{"compound": "GaIn3Pd4Sr2", "space_group": "P-4m2, no. 115", "method": "r2SCAN", "unit-cell parameter a [angstrom]": 4.739, "length of lattice vector c [angstrom]": 10.12}
{"compound": "NiMnSrGe2", "space_group": "I-4m2, no. 119", "method": "r2SCAN", "incompressibility [GPa]": 72}